DFT results

Within AM05, Ru substituting for Mo in MoB (C2/c) (1 in 14) is found to have an average DOS within approximately ±0.4 eV of the Fermi level of 0.452 states/eV per atom.
A neutral Ag vacancy in tetragonal AgIrRu6 (P4/mmm) (32-atom cell) was studied in AM05, where its average DOS within approximately ±0.4 eV of the Fermi level equals 1.275 states/eV per atom.
Within optB88-vdW, a neutral In-on-Rh antisite defect in tetragonal In4Pd2Rh (I4/mmm) (28-atom cell) is found to have an average DOS within approximately ±0.4 eV of the Fermi level of 0.419 states/eV per atom.
A neutral N vacancy (next to 4 Ga) in rhombohedral AlGa4N2As3 (R3m) (30-atom cell) was studied in HISS, where its average DOS within approximately ±0.4 eV of the Fermi level equals 0.146 states/eV per atom.
Within DFT-HSE06, a neutral Ta-on-W antisite defect in orthorhombic MoWNbTa (Cmm2) (36-atom cell) (remark: doubtful) is found to have an average DOS within approximately ±0.4 eV of the Fermi level of 0.606 states/eV per atom.
Within DFT (LDA), As substituting for Sn (site 2 of 4) in Sn4Ge3Si3 (Imm2) (25% As) is found to have an average DOS within approximately ±0.4 eV of the Fermi level of 0.231 states/eV per atom.
triclinic RuTi6Si11 (P1) (middle pair) was studied in DFT-r2SCAN, where its average DOS within approximately ±0.4 eV of the Fermi level equals 0.451 states/eV per atom and its pair binding energy (negative = bound) equals -0.563 eV.
Within DFT-r2SCAN, a neutral Ba vacancy in cubic Nb3ScBa4O12 (Im-3m) (40-atom cell) is found to have an average DOS within approximately ±0.4 eV of the Fermi level of 0.214 states/eV per atom.
Within r2SCAN+rVV10, Nb substituting for Ti (6-fold site) in Ti2Ni (Fd-3m) (1 in 16) is found to have an average DOS within approximately ±0.4 eV of the Fermi level of 1.242 states/eV per atom.
Within HSE12s, Rh2NiAl3 (P4/mmm) is found to have an average DOS within approximately ±0.4 eV of the Fermi level of 0.273 states/eV per atom.
Within r2SCAN+D4, a neutral Au vacancy (next to 7 In and 1 Sb) in trigonal In4Au3Sb2 (P3m1) (36-atom cell) is found to have an average DOS within approximately ±0.4 eV of the Fermi level of 0.354 states/eV per atom.
orthorhombic Zn2Pd3AgMg2 (Fmmm) was studied in DFT-PBEsol, where its average DOS within approximately ±0.4 eV of the Fermi level equals 0.327 states/eV per atom, its Γ-point frequency of the computational cell's topmost phonon branch equals 305.0 cm⁻¹ and its E_mix (ref. MgAg2Zn and MgPd2Zn, both P4/mmm) equals 18.55 meV per atom.
Within DFT (LDA), B incorporated on the C sublattice (next to 3 C) in orthorhombic GeSiC3 (Imm2) (1 in 30) is found to have an average DOS within approximately ±0.4 eV of the Fermi level of 0.086 states/eV per atom.
Within DFT-r2SCAN, orthorhombic NiCoV (Imm2) is found to have an average DOS within approximately ±0.4 eV of the Fermi level of 1.179 states/eV per atom.
Within DFT-r2SCAN, a neutral Pt vacancy (site 3 of 4) in tetragonal Sn2Pt9Sc (P4/mmm) (24-atom cell) is found to have an average DOS within approximately ±0.4 eV of the Fermi level of 0.477 states/eV per atom.
Within HSE03, Si substituting for Pt in B20 PtAl (P213) (12.5% Si) is found to have an average DOS within approximately ±0.4 eV of the Fermi level of 0.224 states/eV per atom.
trigonal CuCo7Ta3Ti (P3m1) was studied in DFT-r2SCAN (remark: doubtful), where its average DOS within approximately ±0.4 eV of the Fermi level equals 1.046 states/eV per atom, its spin polarisation near the Fermi level equals -8.12 % and its largest on-site spin moment equals 1.608 μ_B.
Within DFT (LDA), tetragonal InIr8 (I4/mmm) is found to have an average DOS within approximately ±0.4 eV of the Fermi level of 1.154 states/eV per atom.
cubic Sn4Ru4Sr3 (I-43m) was studied in DFT-HSE06, where its average DOS within approximately ±0.4 eV of the Fermi level equals 0.510 states/eV per atom, its shear modulus (VRH average) equals 40.93 GPa, its E_VRH equals 106.7 GPa, its c11 equals 138.6 GPa, its c12 equals 66.40 GPa and its c44 equals 44.51 GPa.
Within DFT-r2SCAN, Bi incorporated on the W sublattice in δ-WN (1 in 18) is found to have an average DOS within approximately ±0.4 eV of the Fermi level of 0.375 states/eV per atom.
Within DFT-r2SCAN, Si incorporated on the Ge sublattice (3-fold site) in monoclinic Pt2La2Ge3 (P2_1/m) (1 in 12) is found to have an average DOS within approximately ±0.4 eV of the Fermi level of 0.403 states/eV per atom.
Within DFT-PBEsol, orthorhombic VMoSr4O8 (Cmmm) is found to have an average DOS within approximately ±0.4 eV of the Fermi level of 0.315 states/eV per atom, a spin polarisation near the Fermi level of 27.60 % and a largest on-site spin moment of 0.815 μ_B.
Within vdW-DF3-opt1, cubic Al16Rh15Co (Fm-3m) is found to have an average DOS within approximately ±0.4 eV of the Fermi level of 0.360 states/eV per atom.
Within vdW-DF-C09, Zn incorporated on the Al sublattice in orthorhombic Al3Ti4 (Cmmm) (1 in 12) is found to have an average DOS within approximately ±0.4 eV of the Fermi level of 0.720 states/eV per atom.